First-principles data

* Zn2PdAg3Ca4 (space group C2): r2SCAN+SOC mean density of states in a window of roughly ±0.4 eV centred on EF 0.506 states/eV per atom
* wurtz-stannite Cu2MgSiS4, Sb dopant on a Mg site, on 1 of 4 sublattice sites: DFT-PBEsol total magnetic moment per cell 1 μ_B, largest single-site spin moment (m_max) 0.299 μ_B